InGa3Al4P8 (R3m, No. 160) by HSE06 => electron effective mass 0.35 m_e
BaTa2S6 (P-31m) by v2-sregTM => electron effective mass 0.87 m_e
NaLiAu2Pb2Te4 (P2, No. 3) by optB88-vdW => electron effective mass 0.25 m_e
SrAl2Te4 (Cccm) by r2SCAN+D3(BJ)-ATM => electron effective mass 0.31 m_e
Au3TaSSe3 (R3m, No. 160) by r2SCAN => electron effective mass 0.20 m_e
Zn4SSeTe2 (I-42m) by LDA => electron effective mass 0.10 m_e
In3AlSbPAs2 (Cm) by HSE06 => electron effective mass 0.06 m_e
Cd3Sb2S4Te2 (R-3m, No. 166) by HSE06 => electron effective mass 0.35 m_e